## SnHgSe2 (R3m, no. 160), ultrathin sheet, 2-layer stack
DFT-LDA results
remark: doubtful: the gap is so narrow that the bands may be crossed or inverted
computed smallest direct gap: 0.250 eV

## magnesium metagermanate (MgGeO3), (110)-oriented slab, thickness ~8 Å, Se replacing the outermost O atoms
r2SCAN-L results
remark: doubtful: the gap is so narrow that the bands may be crossed or inverted
computed smallest direct gap: 0.050 eV

## (11-20) Ga2Al2NP3 surface (P3m1, no. 156), film thickness 9.2 Å
HSE12 results
computed smallest direct gap: 2.663 eV

## HgGeSe (Pmn21), (100) surface, 7.8 Å film
HSE06 hybrid DFT results
computed smallest direct gap: 1.009 eV

## BaAuSbTe3 (P21/m), (010) surface, 6.7 Å film
HSEsol results
computed smallest direct gap: 1.156 eV

## (010) double perovskite Ca2AlNbO6 surface, film thickness 5.4 Å
r2SCAN meta-GGA results
computed smallest direct gap: 3.695 eV

## (11-20) AuCoS2 surface (P63/mmc, no. 194), film thickness 6.6 Å
HSE06 hybrid DFT results
computed smallest direct gap: 1.244 eV

## AsP3 (Pm), sheet, 3 layers
r2SCAN meta-GGA results
computed smallest direct gap: 0.961 eV

## (010) Cu2CdGeS3Se surface (Cm, no. 8), film thickness 11.7 Å
mBEEF results
computed smallest direct gap: 1.207 eV

## CuBiO3 (P21/c)
HISS results
computed smallest direct gap: 2.615 eV

## In2Ga2BAs5 (R3m), (11-20) surface, 4.0 Å film
HSE06 hybrid DFT results
computed smallest direct gap: 2.234 eV

## (010) LiAuP2 surface (C2/m, no. 12), film thickness 4.8 Å
HSE06 hybrid DFT results
computed smallest direct gap: 2.216 eV